Simulation summary

formula; theory; remark; result
Pnma NiGe(101) on P63mc PbI2(0001) [4H polytype]; r2SCAN+rVV10; this method failed a lab check: work of separation; work of interfacial separation 0.62 J/m²
TaB in contact with AlGaSb2(001); r2SCAN with HSE06 band edges; this method failed its lab check; "Ec − EF at the interface 0.56 eV; EF − Ev at the interface 0.29 eV"
junction between In0.1875Al0.8125As0.125P0.875 and Al0.4375Ga0.5625As, strained to In0.5Ga0.5P (001); HSE06 + SOC; -; "conduction band step from the first layer to the second layer 0.459 eV; valence band step from the second layer to the first layer -0.551 eV; theoretical energy gap of the first layer 1.995 eV; theoretical energy gap of the second layer 1.903 eV"
P63/mmc Ti(10-11)/F-43m ZnSe(110) stack; r2SCAN+rVV10; -; "closest atomic contact across the interface 2.46 Å; interfacial dipole shift 0.03 eV"